Compound; Space group; Case; Method; Result
FeSbS4; Cm; +4.5% shear strain between [010] and [001]; PBE+D3(BJ); "mean NN distance 2.448 Å; shortest Fe–X distance (X in the first shell) 2.304 Å; longest Fe–neighbour distance in the first coordination sphere 2.329 Å"
PtCoGeSi; Pmc21; -4.5% uniaxial strain along [100], other dimensions held; DFT (PBE); "mean NN distance 2.311 Å; shortest Ge–X distance (X in the first shell) 2.331 Å; longest Ge–neighbour distance in the first coordination sphere 2.769 Å"
rhombohedral CuGaS2 (copper thiogallate); R-3m; +3% (0001) biaxial strain, out-of-plane dimension fixed; r2SCAN meta-GGA; "mean NN distance 2.543 Å; shortest Ga–X distance (X in the first shell) 2.537 Å; longest Ga–neighbour distance in the first coordination sphere 2.537 Å"
monoclinic Si4GeSn3; Cm; ε = +2% along [100], all other strain components zero; r2SCAN meta-GGA; "mean NN distance 2.504 Å; shortest Si–X distance (X in the first shell) 2.432 Å; longest Si–neighbour distance in the first coordination sphere 2.612 Å"